{"formula": "MgBeZn4S6", "sg": "#8", "xc": "r2SCAN", "electron band mass [mₑ]": 0.25}